- rutile RuO$_{2}$ (110) grown on cubic Rb$_{2}$PbCl$_{6}$ (100): r2SCAN+rVV10 (remark: this method failed a lab check: work of separation) work of separation W$_{sep}$ 0.43 J/m^2
- cubic TiN (100) grown on cubic PbSe (100): r2SCAN+rVV10 (remark: this method failed a lab check: work of separation) work of separation W$_{sep}$ 0.87 J/m^2
- rhombohedral RbLuS$_{2}$ (10-14) grown on cubic BeS (110): r2SCAN+rVV10 work of separation W$_{sep}$ 0.46 J/m^2, minimum interfacial distance 2.13 Å, interface dipole Δ -1.18 eV
- hexagonal ScAl$_{3}$C$_{3}$ (0001) grown on rhombohedral KLaO$_{2}$ (0001): r2SCAN+rVV10 work of separation W$_{sep}$ 1.81 J/m^2, minimum interfacial distance 2.21 Å, interface dipole Δ 4.57 eV
- tetragonal AgInS$_{2}$ (110) grown on tetragonal InGaAs$_{2}$ (112) [zincblende (110)], coincidence cell 2: r2SCAN+rVV10 ideal work of separation 1.26 J/m^2, minimum distance across the interface 2.33 Å, interface dipole Δ 0.38 eV
- Fm-3m LaTe(100) on Fm-3m Co2MnAl(100): r2SCAN+rVV10 work of separation W$_{sep}$ 2.07 J/m^2, minimum interfacial distance 2.17 Å, V$_{CPD}$ -1.35 eV
- Bi(0001) on BeAl2O4(101) (olivine structure): r2SCAN+rVV10 (remark: this method failed a lab check: a work of adhesion's change between two substrates) work of separation W$_{sep}$ 0.41 J/m^2, work of adhesion W$_{ad}$ (at most 2γ_metal) 0.41 J/m^2
- hexagonal Cr$_{2}$AlC (0001) grown on tetragonal InGaP$_{2}$ (100) [zincblende (110)]: r2SCAN+rVV10 (remark: this method failed a lab check: work of separation) work of separation W$_{sep}$ 3.17 J/m^2
- trigonal SrZn$_{2}$P$_{2}$ (10-11) grown on orthorhombic AlInN$_{2}$ (100) [wurtzite (11-20)]: r2SCAN+rVV10 work of separation W$_{sep}$ 1.47 J/m^2, minimum interfacial distance 1.94 Å, interface dipole Δ -0.48 eV
- K(110) on Sc-ended ScB2(0001) (aluminium diboride structure): r2SCAN+rVV10 work of separation W$_{sep}$ 0.86 J/m^2, work of adhesion W$_{ad}$ (at most 2γ_metal) 0.26 J/m^2, Young–Dupré contact angle 0 deg, interfacial separation 3.54 Å
- rhombohedral Y$_{2}$C (0001) grown on rhombohedral InSe (0001): r2SCAN+rVV10 (remark: this method failed a lab check: work of separation) work of separation W$_{sep}$ 1.79 J/m^2
- Pm-3m Mg3NF3(100) on R-3m TlSbTe2(10-14): r2SCAN+rVV10 work of separation W$_{sep}$ 0.48 J/m^2, minimum interfacial distance 2.19 Å, interface dipole Δ -1.02 eV
- Sn (100) bonded to Si$_{2}$N$_{2}$O (110) (sinoite type): r2SCAN+rVV10 (remark: this method failed its lab check) work of separation W$_{sep}$ 1.06 J/m^2, work of adhesion W$_{ad}$ (at most 2γ_metal) 1.06 J/m^2
- columbite CaNb$_{2}$O$_{6}$ (010) grown on rhombohedral ZnPtF$_{6}$ (01-12): r2SCAN+rVV10 work of separation W$_{sep}$ 0.94 J/m^2, minimum interfacial distance 1.95 Å, interface dipole Δ -1.33 eV
- P-4m2 InGaSb2(112) [zincblende (110)] on Fm-3m HfO2(110): r2SCAN+rVV10 work of separation W$_{sep}$ 0.92 J/m^2, minimum interfacial distance 1.84 Å, interface dipole Δ 1.71 eV
- rhombohedral CdCN$_{2}$ (11-20) grown on wurtzite-stannite Cu$_{2}$ZnSiS$_{4}$ (010): r2SCAN+rVV10 work of separation W$_{sep}$ 0.52 J/m^2, minimum interfacial distance 2.03 Å, interface dipole Δ -0.80 eV